Crystal & Case & Method & Remark & ²⁹Si isotropic hf coupling (A$_{xx}$ + A$_{yy}$ + A$_{zz}$)/3 [MHz] & Anisotropic ²⁹Si hyperfine constant b (A∥ = a + 2b) [MHz] \\
\hline
Si & In–Sn defect pair (In$_{\mathrm{Si}}$–Sn$_{\mathrm{Si}}$), charge 0, spin 1/2, about C3v symmetry, nucleus: Si with 3 Si at 2.33 to 2.35 Å and 1 In at 2.51 Å, 4.14 Å from the atom with the most spin, mean of 3 alike & DD-PBE0 on HSE06 geometries & the isotropic part lacks core polarization & -0.13 & -3.69 \\